Simulation summary

Within r2SCAN meta-GGA, MnCdCl2 (C2/m) is found to have a formation energy from the elements of -1.05 eV/atom.

Ca2NbO4 (I4/mmm) was studied in DFT (PBEsol), where its formation energy from the elements equals -2.84 eV/atom.